Computed values

[HSEsol] Mg5Cd in Amm2, keeping the Mg5In lattice: DOS near EF (about ±0.2 eV) = 0.300 states/eV per atom
[MACE-MPA-0 (machine-learned potential)] D022 VAl3 in I4/mmm, -1% biaxial strain in the (110) plane: energy difference ΔE with respect to the unstrained lattice = 2.954 meV/atom, mean in-plane stress (negative in compression) = -3.385 GPa